Simulation summary

Calculations on a Si dangling bond (backed by three N) near the interface of SiO2 on Si3N4 (model 2) (at a depth of 2.3 Å in amorphous Si3N4 from interface 1) with r²SCAN (remark: one site in one model; the same calculation in HSE06 missed its lab check) yield a +1/0 trap level above the valence band edge of amorphous Si3N4 of 0.67 eV and a 0/-1 trap level above the valence band edge of amorphous Si3N4 of 2.12 eV.